DFT results

We ran r²SCAN on the (130) surface of Os2Ir (Cmcm) (slab: large) and found that its S adsorption energy (r2SCAN) is -2.60 eV.
When the (110) surface of Hf2MoPd (P4/mmm) (slab: large) is calculated with r²SCAN, the S adsorption energy (r2SCAN) is -3.52 eV.
When the (01-12) surface of NiIrF6 (R-3) (slab: large) is calculated with r²SCAN, the S adsorption energy (r2SCAN) is -0.027 eV.
When the (210) surface of MnFeGa (Pnma) (slab: large) is calculated with r²SCAN, the S adsorption energy (r2SCAN) is -2.23 eV.
We ran r²SCAN on the (100) Fe$_{7}$Co$_{4}$Ga surface (P4/mmm) (slab: large) and found that its S adsorption energy (r2SCAN) is -2.73 eV.
We ran r²SCAN on the (010) IrCu$_{3}$ surface (Pnma) (slab: large) and found that its S adsorption energy (r2SCAN) is -1.92 eV.
We ran r²SCAN on the (0001) surface of LaMgCu2 (P63/mmc) and found that its S adsorption energy (r2SCAN) is -3.803 eV.
When the (210) MnPd$_{2}$ surface (Pnma) (slab: large) is calculated with r²SCAN, the S adsorption energy (r2SCAN) is -1.51 eV.
We ran r²SCAN on the (111) Ni$_{14}$ZnSi surface (I4/mmm) and found that its S adsorption energy (r2SCAN) is -2.101 eV.
When the (105) NbNi$_{4}$ surface (Imma) (slab: large) is calculated with r²SCAN, the S adsorption energy (r2SCAN) is -3.09 eV.
We ran r²SCAN on the (112) BaCu$_{2}$BiSb surface (P4/nmm) (slab: large) and found that its S adsorption energy (r2SCAN) is -1.23 eV.
When the (001) Hf$_{2}$Ni$_{7}$ surface (C2/m) (slab: large) is calculated with r²SCAN, the S adsorption energy (r2SCAN) is -2.83 eV.